First-principles data

Within PW91, NiAs-type molybdenum mononitride (space group P63/mmc) (+2.25% (11-20) biaxial strain) is found to have a near-Fermi-level density of states (DOS, window half-width ≈ 0.2 eV) of 0.529 states/eV per atom and an average vF of 6.373 10⁵ m/s. Within DFT (r2SCAN), tungsten is found to have a near-Fermi-level density of states (DOS, window half-width ≈ 0.2 eV) of 0.396 states/eV per atom, an average vF of 8.707 10⁵ m/s, a shear modulus (VRH average) of 159.4 GPa, an E_VRH of 412.0 GPa, a c11 of 571.7 GPa and a c12 of 209.6 GPa. As measured, W (Im-3m) has a shear modulus of 152 GPa (bcc), a Young's modulus of 411 GPa (fiber), a C11 of 501 GPa (bcc, single crystal, 298 K) and a C12 of 204 GPa (single crystal, 300 K). RuWO5 (space group I4mm) was studied in r2SCAN+rVV10, where its near-Fermi-level density of states (DOS, window half-width ≈ 0.2 eV) equals 0.363 states/eV per atom, its electron spin polarization in an energy window around EF equals -39.60 % and its maximum atom-resolved spin moment equals 0.986 μ_B. triniobium tin (space group Pm-3m) (-1.5% (111) biaxial strain) was studied in DFT-PBE, where its near-Fermi-level density of states (DOS, window half-width ≈ 0.2 eV) equals 1.004 states/eV per atom, its average vF equals 3.043 10⁵ m/s, its strain energy equals 8.329 meV atom⁻¹ and its direction-averaged in-plane stress σip (positive for tension) equals -4.551 GPa. Ru2HgSi (space group P4/mmm) (uniaxial [110] strain of +2.4%) was studied in LAK, where its near-Fermi-level density of states (DOS, window half-width ≈ 0.2 eV) equals 0.961 states/eV per atom and its average vF equals 3.366 10⁵ m/s. Within DFT (LDA), CdRuPBi (space group R3m) is found to have a near-Fermi-level density of states (DOS, window half-width ≈ 0.2 eV) of 0.573 states/eV per atom and an average vF of 4.966 10⁵ m/s. Within DFT-PBEsol, Li4InGe (space group P-6m2) is found to have a near-Fermi-level density of states (DOS, window half-width ≈ 0.2 eV) of 0.321 states/eV per atom. Within RPBE, VCo3N (space group Pm-3m) (+0.5% (001) biaxial strain) is found to have a near-Fermi-level density of states (DOS, window half-width ≈ 0.2 eV) of 1.008 states/eV per atom, an electron spin polarization in an energy window around EF of 35.78 % and a maximum atom-resolved spin moment of 1.404 μ_B. TaSi4C5 (space group R3m) was studied in DFT (LDA), where its near-Fermi-level density of states (DOS, window half-width ≈ 0.2 eV) equals 0.285 states/eV per atom. Within DFT-PBE, Ni2AsBi (space group P-6m2) is found to have a near-Fermi-level density of states (DOS, window half-width ≈ 0.2 eV) of 0.617 states/eV per atom and an average vF of 5.492 10⁵ m/s. A sheet of ReMoTe4 was studied in rev-vdW-DF2, where its near-Fermi-level density of states (DOS, window half-width ≈ 0.2 eV) equals 0.434 states/eV per atom. NbW3C2N2 (space group Pmm2) was studied in DFT (r2SCAN), where its near-Fermi-level density of states (DOS, window half-width ≈ 0.2 eV) equals 0.218 states/eV per atom. Within optB88-vdW, PdNiSi2 (space group P21/m) (remark: doubtful: the k-mesh, or the interpolation on it, may be too coarse) is found to have a near-Fermi-level density of states (DOS, window half-width ≈ 0.2 eV) of 0.325 states/eV per atom. PbSiGe2 (space group R3m) was studied in DFT-PBE, where its near-Fermi-level density of states (DOS, window half-width ≈ 0.2 eV) equals 0.154 states/eV per atom, its average vF equals 5.952 10⁵ m/s, its shear modulus (VRH average) equals 26.40 GPa, its E_VRH equals 66.93 GPa, its c11 equals 83.80 GPa and its c12 equals 31.09 GPa. Within optB88-vdW, NiAu (space group R-3m) is found to have a near-Fermi-level density of states (DOS, window half-width ≈ 0.2 eV) of 1.254 states/eV per atom, an average vF of 2.903 10⁵ m/s, an electron spin polarization in an energy window around EF of -65.97 % and a maximum atom-resolved spin moment of 0.415 μ_B. NbNiCo2 (space group P4/mmm) (on the lattice of NbRhCo2) was studied in DFT (LDA), where its near-Fermi-level density of states (DOS, window half-width ≈ 0.2 eV) equals 0.868 states/eV per atom, its average vF equals 2.054 10⁵ m/s, its electron spin polarization in an energy window around EF equals -42.01 % and its maximum atom-resolved spin moment equals 0.333 μ_B. molybdenum monocarbide (space group P63/mmc) was studied in SCAN, where its near-Fermi-level density of states (DOS, window half-width ≈ 0.2 eV) equals 0.303 states/eV per atom. Ti3MoCN (space group Imm2) (uniaxial [010] strain of -1.5%) was studied in DFT-PBE, where its near-Fermi-level density of states (DOS, window half-width ≈ 0.2 eV) equals 0.548 states/eV per atom, its strain energy equals 3.005 meV atom⁻¹ and its tension-positive uniaxial stress equals -4.596 GPa. FeCoNi (space group P3m1) (+1% (0001) biaxial strain) was studied in DFT (LDA), where its near-Fermi-level density of states (DOS, window half-width ≈ 0.2 eV) equals 1.303 states/eV per atom, its average vF equals 2.314 10⁵ m/s, its electron spin polarization in an energy window around EF equals -69.54 % and its maximum atom-resolved spin moment equals 2.489 μ_B. Ga3Ge (space group P63/mmc) was studied in DFT-PBE, where its near-Fermi-level density of states (DOS, window half-width ≈ 0.2 eV) equals 0.471 states/eV per atom. Within DFT (r2SCAN), A15 Mo3Ir (-1.5% (110) biaxial strain) is found to have a near-Fermi-level density of states (DOS, window half-width ≈ 0.2 eV) of 1.121 states/eV per atom, a strain energy of 10.19 meV atom⁻¹ and a direction-averaged in-plane stress σip (positive for tension) of -6.897 GPa. hafnium silicon telluride (space group P4/nmm) (uniaxial [110] strain of +1.5%) was studied in DFT (LDA), where its near-Fermi-level density of states (DOS, window half-width ≈ 0.2 eV) equals 0.154 states/eV per atom. TaSiC2 (space group P63mc) was studied in DFT-PBEsol, where its near-Fermi-level density of states (DOS, window half-width ≈ 0.2 eV) equals 0.344 states/eV per atom. Within DFT-PBE, Zr2Ta3N5 (space group R-3m) (remark: doubtful) is found to have a near-Fermi-level density of states (DOS, window half-width ≈ 0.2 eV) of 0.429 states/eV per atom. Within DFT (r2SCAN), Pb2MgSn2Te5 (space group P4mm) (lattice parameters set to Pb2CdSn2Te5 values) (remark: doubtful) is found to have a near-Fermi-level density of states (DOS, window half-width ≈ 0.2 eV) of 0.245 states/eV per atom. NbSi3C2Ge2 (space group Cm) was studied in GFN1-xTB (tight binding), where its near-Fermi-level density of states (DOS, window half-width ≈ 0.2 eV) equals 0.803 states/eV per atom, its shear modulus (VRH average) equals 38.33 GPa, its E_VRH equals 101.2 GPa, its Voigt-Reuss-Hill Poisson ratio ν_VRH equals 0.321, its vL (polycrystal) equals 5.568 km s⁻¹ and its polycrystalline transverse sound velocity equals 2.861 km s⁻¹. Cd2SeTe (space group R-3m) was studied in DFT-PBE, where its near-Fermi-level density of states (DOS, window half-width ≈ 0.2 eV) equals 0.324 states/eV per atom and its average vF equals 4.291 10⁵ m/s. Within r2SCAN+D3(BJ), TaWS2Te2 (space group Cm) is found to have a near-Fermi-level density of states (DOS, window half-width ≈ 0.2 eV) of 0.564 states/eV per atom. Within DFT-PBE, Fe3PtNi2 (space group P4/mmm) is found to have a near-Fermi-level density of states (DOS, window half-width ≈ 0.2 eV) of 0.698 states/eV per atom, an electron spin polarization in an energy window around EF of -52.32 % and a maximum atom-resolved spin moment of 2.745 μ_B. Within DFT-PBEsol, AlCu (space group R-3m) is found to have a near-Fermi-level density of states (DOS, window half-width ≈ 0.2 eV) of 0.325 states/eV per atom, an average vF of 9.607 10⁵ m/s, a Drude plasma energy ħω_p averaged over directions of 8.339 eV, an unscreened plasma energy in the basal plane of 8.771 eV, an intraband plasma energy for polarisation parallel to the c axis of 7.400 eV and a mean ρ0 × λ over crystal directions of 7.548 10⁻¹⁶ Ω m². B2 AlPd (space group Pm-3m) was studied in DFT-PBE, where its near-Fermi-level density of states (DOS, window half-width ≈ 0.2 eV) equals 0.321 states/eV per atom, its shear modulus (VRH average) equals 51.32 GPa, its E_VRH equals 138.7 GPa, its c11 equals 190.9 GPa, its c12 equals 138.0 GPa and its c44 equals 79.82 GPa. SnTiTe4 (space group P-3m1) was studied in rev-vdW-DF2, where its near-Fermi-level density of states (DOS, window half-width ≈ 0.2 eV) equals 0.540 states/eV per atom.